non-crystalline Ga-Zn oxide of metal composition Ga:Zn = 1:1, Zn atom (bonded to 4 O; 2.80 Å from the defect) at interstitial H (charge +1; as a hydroxyl; nearest metals Zn at 2.5 Å, Ga at 2.5 Å, Ga at 2.5 Å, Ga at 2.6 Å and Zn at 2.8 Å) by r2SCAN meta-GGA (remark: such values missed their lab check; a learned potential made the glass; includes a lasting rearrangement of the glass) => quadrupole coupling C_Q of ⁶⁷Zn -12.1 MHz, field-gradient asymmetry η 0.81
the reaction Rh(C2H4)2(acac)* → Rh(C2H4)2* + acac* on Rh(211) precovered with 11.2 B per nm², 1.78 nm² cell, acac: acetylacetonate by rev-vdW-DF2 (remark: this method missed its lab check on clean surfaces' barriers; it binds differently on the clean surface) => energy of the transition state less that on the clean surface, both relative to the gas -0.09 eV
gaseous NiF(iPr-amd), name: (N,N'-diisopropylacetamidinato)fluoronickel by r2SCAN-D4//ωB97X-D3(BJ) (remark: not checked against measurements) => vertical ionization energy 7.65 eV, adiabatic electron affinity 1.02 eV, anion vertical detachment energy 1.39 eV
bare Ir(111), C atom (bonded to O and Co, and to Ir of the surface; one of 3 alike) of intact adsorbed Co(CO)3(NO), coverage 0.98 per nm² by r2SCAN ΔSCF on r2SCAN+rVV10 geometries (remark: not checked against measurements; at best metastable, as a reacted form is lower) => core-level C 1s binding-energy shift (relative to C bonded to O and Co in gaseous Co(CO)3(NO), after adding the adsorbate-free surface's work function) -2.37 eV, initial-state part of the C 1s shift (relative to C bonded to O and Co in gaseous Co(CO)3(NO), after adding the adsorbate-free surface's work function) 0.64 eV, final-state (screening) part of the C 1s shift (relative to C bonded to O and Co in gaseous Co(CO)3(NO), after adding the adsorbate-free surface's work function) -3.01 eV
non-crystalline In-Ga oxide of metal composition In:Ga = 1:2, O atom (bonded to 1 In and 2 Ga; 3.63 Å from the defect) at interstitial H (charge +1; as a hydroxyl; nearest metals Ga at 2.5 Å, Ga at 2.7 Å, Ga at 2.7 Å, In at 2.7 Å and Ga at 3.3 Å) by r2SCAN meta-GGA (remark: such values missed their lab check; a learned potential made the glass) => quadrupole coupling C_Q of ¹⁷O 4.21 MHz, field-gradient asymmetry η 0.51
a-InGaZnO (In:Ga:Zn = 2:1:3), O atom (bonded to 1 In, 1 Ga and 1 Zn at 1.82 to 2.12 Å), pristine structure from quench run 7 by r2SCAN meta-GGA (remark: such values missed their lab check; a learned potential made the glass) => quadrupole coupling C_Q of ¹⁷O 5.42 MHz, field-gradient asymmetry η 0.69
SiH2I2* → SiH2I* + I* on the Si-terminated TaSi2(10-12) surface with 7.9 CH3/nm² preadsorbed, in-plane cell area 1.53 nm² by r2SCAN+rVV10//rev-vdW-DF2 (remark: the same calculation in rev-vdW-DF2 missed its lab check on clean surfaces' barriers; the layer has a lower arrangement that the search missed; the surface itself rearranges; a lower path, on which other bonds change too, may exist; the barrier may be too low, as DFT didn't follow the whole path) => energy of the transition state relative to the gas-phase reactant 1.69 eV
fluorinated hexagonal (wurtzite) ZnO(10-10) with a surface F density of 11.9 nm⁻², surface Zn atom (bonded to 3 F and O, and to F of the adsorbate; 1.2 Å below the adsorbate-free surface's top heavy atom) beside reacted NF3 (split into NO (with O from the slab, with no bond to the surface) and 3 × F (on Zn)), θ = 0.75 nm⁻² by r2SCAN ΔSCF on r2SCAN+rVV10 geometries (remark: its lab check passed, but had no case like this; the surface is metastable, as it has a lower form; other products may be lower) => core-level Zn 2p3/2 binding-energy shift (relative to the substrate's own line) 0.65 eV, initial-state part of the Zn 2p3/2 shift (relative to the substrate's own line) -0.27 eV, final-state (screening) part of the Zn 2p3/2 shift (relative to the substrate's own line) 0.92 eV
S at the (11-24)[1-100] symmetric tilt grain boundary in hcp Ru, 1.55 solute atoms per nm² by r2SCAN meta-GGA (remark: this method missed its lab check) => segregation energy from its most stable site in bulk Ru (negative if bound) (most stable site) -2.37 eV
cubic diamond (C), Si–vacancy defect pair (SiC–VC), charge -1, spin 1/2, about C2h symmetry, nucleus: C with 4 C at 1.54 to 1.56 Å, 2.49 Å from the atom with the most spin, mean of 4 alike by HSE06 hybrid DFT => isotropic ¹³C hyperfine coupling a 6.23 MHz, axial ¹³C hyperfine coupling b (A∥ = a + 2b) 1.58 MHz, net spin on the atom (in its Voronoi cell) 0.011 electrons, net s spin on the atom (in its PAW sphere) 0.001 electrons, net p spin on the atom (in its PAW sphere) 0.008 electrons
baddeleyite (ZrO2), Cl–H defect pair (Cl_O–H_i), charge -1, spin 1/2, on the O site with 3 Zr at a mean 2.09 Å, about C1 symmetry, nucleus: Zr with 6 O at 2.12 to 2.30 Å and 1 Cl at 2.47 Å, with the most spin by HSE06 hybrid DFT (remark: hardly checked against measurements for such a metal; the orbital term is left out, and may be large; the isotropic part lacks core polarization) => axial ⁹¹Zr hyperfine coupling b (A∥ = a + 2b) 11.7 MHz
TiC in Fm-3m, Cd dissolved, chemical potentials bounded by the elemental phases or spontaneous vacancy formation, competing compounds not considered by PBEsol on r2SCAN geometries (remark: the same calculation in r2SCAN missed its lab check) => equilibrium activation energy of diffusion by C vacancies, from its most stable site (Ti-rich) 2.97 eV, equilibrium activation energy of diffusion by C vacancies, from its most stable site (C-rich) 3.64 eV